compound	system	method	remark	vertical ionization energy [eV]	IP_ad [eV]	adiabatic electron affinity EA_ad (anion fragments into a weakly bound complex) [eV]	VDE (anion optimizes to a loose complex of fragments) [eV]
gaseous PH2(NCO)	name: (isocyanato)phosphine	CCSD(T)//ωB97X-D3(BJ)	not checked against measurements	9.98	9.35	0.31	2.72